Calculated properties

Q: What does r²SCAN give for the (111) face of ZrN (zirconium mononitride) (Fm-3m) (15.9 Å thick slab, stepped cut, 6.49 × 6.49 Å surface cell, γ = 60°, Zr atom 1.08 Å below the topmost atom on one of the two faces) (remark: r2SCAN probably overstates the clean faces' magnetism)?
A: The partial charge from Bader analysis is 1.73 e, the closest Zr-N contact is 2.075 Å and the site-resolved magnetic moment is 0.00 μ_B.

Q: What does r²SCAN give for the (100) face of BeTe (beryllium telluride) (F-43m) (19.8 Å thick slab, stepped cleavage, 5.66 × 5.66 Å surface cell, Te atom 0.05 Å below the topmost atom) (remark: the clean faces are a reconstruction, which may need heat to form; may depend on the slab's thickness)?
A: The partial charge from Bader analysis is -1.50 e and the closest Te-Be contact is 2.205 Å.

Task: estimate the r²SCAN result for the (111) surface of HfC (Fm-3m) (16.1 Å slab, with a stepped cut in a cell of 6.56 × 6.56 Å at 60°, on one of the slab's two faces, for the C atom 2.31 Å below the outermost atom) (remark: r2SCAN probably overstates the clean faces' magnetism; may depend on the slab's thickness).
Answer: partial charge from Bader analysis -2.12 e, closest C-Hf contact 2.314 Å and site-resolved magnetic moment 0.03 μ_B

Task: estimate the r²SCAN result for the (10-10) surface of Ni2Al3 (P-3m1) (D513 structure, 17.3 Å slab, cut between atomic planes 1.16 Å apart, with Al outermost on one side and Ni and Al on the other, reconstructed in a cell of 6.30 × 6.30 Å at 101°, on the side cut with Ni and Al outermost, for the Al atom 0.99 Å below the outermost atom).
Answer: partial charge from Bader analysis 1.62 e and closest Al-Ni contact 2.373 Å